DFT results

Q: What does PBEsol give for Ba2ZrSnO6 in P4/mmm?
A: The shear modulus (VRH average) is 96.77 GPa, the Young's modulus (Voigt–Reuss–Hill average) is 241.0 GPa, the elastic modulus C11 is 302.4 GPa, the elastic modulus C12 is 82.67 GPa and the elastic modulus C13 is 85.37 GPa.

Q: What does PET-OMat-S (machine-learned potential) give for ScCrFe2C in P4/mmm?
A: The shear modulus (VRH average) is 89.06 GPa, the Young's modulus (Voigt–Reuss–Hill average) is 223.7 GPa, the elastic modulus C11 is 293.8 GPa, the elastic modulus C12 is 102.5 GPa, the elastic modulus C13 is 65.36 GPa and the elastic modulus C33 is 320.3 GPa.

Task: estimate the LDA result for NaScS2 in P63/mmc.
Answer: shear modulus (VRH average) 35.28 GPa, Young's modulus (Voigt–Reuss–Hill average) 88.81 GPa, elastic modulus C11 128.5 GPa, elastic modulus C12 36.92 GPa and elastic modulus C13 30.63 GPa

Task: estimate the SevenNet-0 (machine-learned potential) result for Rh3CoCu6Al2 in Cm.
Answer: shear modulus (VRH average) 33.38 GPa, Young's modulus (Voigt–Reuss–Hill average) 93.20 GPa, ν_VRH 0.396, longitudinal acoustic velocity (polycrystalline average) 4.728 km s⁻¹, v_t (polycrystal) 1.961 km s⁻¹ and Debye temperature from elastic constants 282.4 K

Task: estimate the r²SCAN result for RePt3 in P63/mmc.
Answer: shear modulus (VRH average) 110.0 GPa, Young's modulus (Voigt–Reuss–Hill average) 294.4 GPa, elastic modulus C11 464.3 GPa, elastic modulus C12 232.4 GPa, elastic modulus C13 207.0 GPa and elastic modulus C33 518.5 GPa

Q: What does PET-MAD-S 1.6 (machine-learned potential) give for NbZn2In in P4/mmm (on the lattice of NbZn2Al)?
A: The shear modulus (VRH average) is 87.63 GPa, the Young's modulus (Voigt–Reuss–Hill average) is 225.4 GPa, the elastic modulus C11 is 263.9 GPa, the elastic modulus C12 is 175.0 GPa, the elastic modulus C13 is 123.0 GPa and the elastic modulus C33 is 229.9 GPa.

Task: estimate the EAM (force field) result for TaCoNi2 in P4/mmm.
Answer: shear modulus (VRH average) 87.51 GPa, Young's modulus (Voigt–Reuss–Hill average) 231.7 GPa, elastic modulus C11 295.8 GPa, elastic modulus C12 185.2 GPa, elastic modulus C13 179.9 GPa and elastic modulus C33 289.8 GPa

Task: estimate the PET-OMAD-S (machine-learned potential) result for In4AsSb3 in I-42m.
Answer: shear modulus (VRH average) 20.81 GPa, Young's modulus (Voigt–Reuss–Hill average) 53.87 GPa, elastic modulus C11 61.22 GPa, elastic modulus C12 34.49 GPa, elastic modulus C13 34.72 GPa and elastic modulus C33 62.67 GPa

Task: estimate the PET-OMat-S (machine-learned potential) result for PtZn2Ga in P63/mmc.
Answer: shear modulus (VRH average) 37.85 GPa, Young's modulus (Voigt–Reuss–Hill average) 102.2 GPa, elastic modulus C11 187.1 GPa, elastic modulus C12 114.0 GPa, elastic modulus C13 60.99 GPa and elastic modulus C33 180.5 GPa

Task: estimate the MACE-MPA-0 (machine-learned potential) result for Au2Cu3NiIn2 in Amm2.
Answer: shear modulus (VRH average) 26.21 GPa, Young's modulus (Voigt–Reuss–Hill average) 72.73 GPa, ν_VRH 0.388, longitudinal acoustic velocity (polycrystalline average) 3.538 km s⁻¹, v_t (polycrystal) 1.516 km s⁻¹ and Debye temperature from elastic constants 202.9 K

Q: What does SevenNet-0 (machine-learned potential) give for MgSnH6 in R-3?
A: The shear modulus (VRH average) is 17.54 GPa, the Young's modulus (Voigt–Reuss–Hill average) is 39.41 GPa, the elastic modulus C11 is 32.13 GPa, the elastic modulus C12 is -3.65 GPa, the elastic modulus C13 is 16.83 GPa and the elastic modulus C33 is 62.84 GPa.

Q: What does PET-OMAD-S (machine-learned potential) give for Nb8In in I4/mmm?
A: The shear modulus (VRH average) is 25.02 GPa, the Young's modulus (Voigt–Reuss–Hill average) is 70.91 GPa, the elastic modulus C11 is 165.2 GPa, the elastic modulus C12 is 135.5 GPa, the elastic modulus C13 is 121.1 GPa and the elastic modulus C33 is 196.7 GPa.